CoAg6Al (P4/mmm) | DFT (r2SCAN) (remark: not the ground state) | largest spin moment on one atom: 2.014 μB
HfZr4In (Cmmm) | PET-MAD-S 1.6 (machine-learned potential) | lowest optical phonon at the zone centre (negative if imaginary): 99.34 cm⁻¹
Ba3Mg4Zn2Sb6 (P31m), uniaxial strain ε = -1.6% along [11-20] | hybrid DFT (HSE06) | theoretical smallest direct gap: 1.229 eV | hole mass (harmonic mean over directions): 0.213 m_e | energy relative to the unstrained cell: 1.671 meV/atom | uniaxial stress, positive in tension: -1.041 GPa
GaAlPAs (P3m1), (0001) in-plane biaxial strain of +1.5% | QSGW | theoretical band gap: 2.3 eV
V4W (R-3m) | EV93 | density of states within about 0.2 eV of the Fermi level: 1.426 states/eV per atom
W4IrRhAl6 (P-3m1) | DFT (r2SCAN) | density of states within about 0.4 eV of the Fermi level: 0.387 states/eV per atom
TiAg8 (I4/mmm) | r²SCAN-L | magnetic moment: 0.2 μB/atom
L12-ordered CoPt3 | DFT (r2SCAN) | lattice constant a: 3.870 Å | density: 18.45 g/cm³ | mean distance to the nearest neighbour: 2.737 Å [lab value: a = 3.831 Å (Cu3Au (L1_2) type, ordered at 700 C)]
tetragonal Bi4Ti3O12, at 7.5 GPa | LDA+U | theoretical band gap: 1.8 eV [lab value: Bi4Ti3O12 (phase not stated) at ambient pressure: band gap 3.1 eV]
MgLi2SiS4 (I-42m) | hybrid DFT (HSE06) | onset of strong absorption (10 per μm): 5.340 eV | reflectance at 589 nm: 12.05 % | refractive index at 589 nm: 2.063 | extinction coefficient at 589 nm: 0.000 | refractive index at 193 nm: 3.010 | extinction coefficient at 193 nm: 0.763
Pb5HgSe6 (C2/m), +1.5% biaxial strain parallel to (001), zero out-of-plane strain | DFT-PBEsol | energy relative to the unstrained cell: 4.311 meV/atom | mean in-plane stress, positive in tension: 1.658 GPa
TiCr2AlC2 (P63/mmc), -2% uniaxial strain along [0001] | hybrid DFT (HSE06) | theoretical band gap: 0.0 eV